Computed values

Calculations on Zn2SnO4(010) [spinel (110)] with an YGe(010) overlayer with r²SCAN+rVV10 yield a shortest distance across of 2.08 Å and an interface dipole of -1.51 eV. Calculations on the GaSb/In0.5Ga0.5As0.5625Sb0.4375 interface (substrate: GaSb(001)) with HSE06 with spin–orbit coupling yield an electron barrier from the first layer into the second of -0.587 eV, a hole barrier from the first layer into the second of 0.239 eV, a calculated first layer's gap of 0.589 eV and a calculated second layer's gap of 0.241 eV. Calculations on BaAl2O4(0001) with a CuBS2(103) overlayer with r²SCAN+rVV10 yield a work of separation of 0.925 J/m², a shortest distance across of 2.07 Å and an interface dipole of 0.688 eV. Calculations on TbVO4(100) with an Al(111) overlayer with r²SCAN+rVV10 (remark: this method failed a lab check: work of separation) yield a work of separation of 0.845 J/m². With r²SCAN+rVV10, we obtain for I4/mmm WSi2(001) on P63/mmc BaNiO3(11-20) a shortest distance across of 1.60 Å and an interface dipole of 0.286 eV. Calculations on a NdGa2(10-12) contact to LaCuOSe(100) with r²SCAN+rVV10 with HSE06 band edges (remark: this method failed a lab check: a barrier's change between two metals on one substrate; 4f levels left out) yield an electron barrier of 1.04 eV and a hole barrier of 1.58 eV. With r²SCAN+rVV10, we obtain for Pnnm OsSb2(101) on P42/mnm SnO2(110) a work of separation of 1.49 J/m², a shortest distance across of 2.02 Å and an interface dipole of -1.62 eV. Calculations on a TlSbTe2(10-14)/AlInN2(100) [wurtzite (11-20)] junction with r²SCAN+rVV10 with HSE06 band edges yield a valence offset (film less substrate) of 1.68 eV and a conduction offset (film less substrate) of -0.727 eV. Calculations on InGaAs2(100) [zincblende (110)] with an Au(110) overlayer with r²SCAN+rVV10 yield a shortest distance across of 2.46 Å and an interface dipole of 0.466 eV. Calculations on Ag2BaGeS4(001) with a SrS(100) overlayer with r²SCAN+rVV10 yield a work of separation of 0.412 J/m², a shortest distance across of 2.65 Å and an interface dipole of -0.775 eV. With HSE06 with r²SCAN's spin-orbit shift, we obtain for the 2D heterostructure PtSeTe/HfS2 (remark: unreliable, as it has next to no gap) a calculated lower sheet's gap of 2.01 eV and a calculated upper sheet's gap of 1.13 eV. Calculations on an Ir4Si5(001) contact to YCuO2(11-20), lattice match 2 with r²SCAN+rVV10 with HSE06 band edges (remark: this method failed a lab check: a barrier's change between two metals on one substrate) yield an electron barrier of 1.79 eV and a hole barrier of 2.14 eV. Calculations on a NdPdBi(100)/PbSe(100) junction with r²SCAN+rVV10 with HSE06 band edges (remark: 4f levels left out) yield a valence offset (film less substrate) of 1.07 eV and a conduction offset (film less substrate) of 0.974 eV. With r²SCAN+rVV10, we obtain for In3Rh2Lu3 (P-62m, hexagonal) (partner: Mg(0001), face: (1 1 1)) a work of adhesion to Mg(0001) by r2SCAN+rVV10 of 1.83 J/m² and a wetting ratio with Mg(0001) by r2SCAN+rVV10 of 1.295. Calculations on ZrLa2O5 (Pnma, orthorhombic) with PBEsol yield a formation energy of -3.52 eV per atom. With HSE06 with spin–orbit coupling, we obtain for CdS0.625Te0.375/CdSe on GaSb(110) an electron barrier from the first layer into the second of -0.175 eV, a hole barrier from the first layer into the second of 0.279 eV, a calculated first layer's gap of 1.29 eV and a calculated second layer's gap of 1.39 eV. With r²SCAN+rVV10, we obtain for KF(100) with a Pd3Sn(100) overlayer a shortest distance across of 2.58 Å and an interface dipole of 2.21 eV. With r²SCAN with HSE06 band edges, we obtain for V on Cd2SeTe(110) (remark: this method failed a lab check: a barrier's change between two contacts on one III–V crystal; this method failed a lab check: a barrier's change between two nitrides or other such compounds on Si or Ge) an electron barrier of -0.362 eV and a hole barrier of 1.46 eV. With r²SCAN+rVV10, we obtain for BaZrO3(100) with a Ca4As2O(001) overlayer a work of separation of 1.27 J/m², a shortest distance across of 2.33 Å and an interface dipole of 1.19 eV. Calculations on the Al0.1875Ga0.8125N/In0.3125Al0.6875N interface (substrate: Al0.1875Ga0.8125N(0001)) with HSE06 with spin–orbit coupling yield an electron barrier from the first layer into the second of -0.462 eV and a calculated first layer's gap of 3.60 eV. With r²SCAN with hybrid band edges, we obtain for a 4H-SiC channel with an a-Si0.8Hf0.2O2 dielectric (remark: a learned potential made the glass; this method failed a lab check: barrier for electrons) an electron barrier of 2.40 eV. Calculations on Cu3VSe4(110) with a Na2O(110) overlayer with r²SCAN+rVV10 yield a work of separation of 1.13 J/m², a shortest distance across of 1.82 Å and an interface dipole of -1.07 eV. Calculations on SrAgP(0001) with a RuAl(110) overlayer, lattice match 3 with r²SCAN+rVV10 yield a shortest distance across of 2.23 Å and an interface dipole of 0.539 eV. With r²SCAN+rVV10, we obtain for Cu2GeSe3(010) with a Sc3InN(110) overlayer (remark: this method failed a lab check: work of separation) a work of separation of 2.44 J/m².